With r²SCAN, we obtain for Na3CuO2 (Ibam) a nearest neighbours (Cu–O) of 1.86 Å and a nearest neighbours (Na–O) of 2.30 Å.